Computed values

formula  symmetry  system  method  average DOS within approximately ±0.2 eV of the Fermi level [states/eV per atom]
N2VW  Imm2, no. 44  (100)-oriented surface, t_film = 8.4 Å  vdW-DF-C09  0.427